First-principles data

- As₄P₃Br₃, 2D slab, uniaxial ε = -2.4% along the shortest lattice translation: DFT (PBEsol) calculated smallest direct gap 1.093 eV
- tetragonal PtS, -1.5% (100) biaxial strain: GFN1-xTB (tight binding) lowest optical phonon at the zone centre (negative if imaginary) 76.32 cm⁻¹
- rhombohedral ZnCdSn₂O₆ (No. 146): MACE-MPA-0 (machine-learned potential) formation energy -1.62 eV/atom
- orthorhombic Hf₂SnGeO₈ (No. 65), +1.5% (010) biaxial strain: PET-MAD-S 1.6 (machine-learned potential) energy relative to the unstrained cell 9.886 meV/atom, mean in-plane stress, positive in tension 8.797 GPa
- hexagonal RbBa₂PCl₂ (No. 187), at the lattice parameters of CsBa₂PCl₂: DFT (PBE) calculated smallest direct gap 1.220 eV
- zeta-Fe2N-type W₂C: r2SCAN meta-GGA volume 12.4 Å³/atom
- orthorhombic ordered Ge₀.₂₅Si₀.₇₅O₂ (No. 65), -0.8% (001) biaxial strain: TPSS mean electron effective mass 0.41 m_e
- wurtzite CdTe (No. 186), -3% (0001) biaxial strain, out-of-plane dimension fixed: DFT (PBE) (remark: doubtful) static dielectric constant 11.2; vs expt.: unstrained CdTe (zincblende, F-43m): static permittivity = 10.3 (low frequency)
- monoclinic InGaAlP₃ (No. 8): MACE-MPA-0 (machine-learned potential) shear modulus (Hill average) 38.00 GPa, Young's modulus (Hill average) 98.36 GPa
- cubic Nb₃Si (No. 223), at the lattice parameters of Mo₃Si: DFT (PBE) density of states at the Fermi level 1.121 states/eV per atom, shear modulus (Hill average) 129.3 GPa, Young's modulus (Hill average) 338.2 GPa, elastic constant C11 528.5 GPa, elastic constant C12 175.8 GPa, elastic constant C44 104.8 GPa
- MnSe (R-3m): DFT (PBE) highest zone-centre vibration of the computed cell 169.0 cm⁻¹
- monoclinic TaNbN (No. 8): DFT (PBEsol) volume 13.1 Å³/atom
- rhombohedral MgGa₅P₄ (No. 160): DFT-LDA calculated band gap 0.00 eV
- chalcopyrite ZnGeP₂: WC hole mass (harmonic mean over directions) 0.197 m_e; vs expt.: hole mass = 0.5 m_e (260 to 430 K, transport)
- rhombohedral ordered Ta₀.₅Nb₀.₅C (No. 166): PET-MAD-S 1.6 (machine-learned potential) volume 11.2 Å³/atom
- monoclinic Fe₃Co₂Ni₂ (No. 8), +1.5% (010) biaxial strain: DFT (PBEsol) net magnetic moment 1.79 μB/atom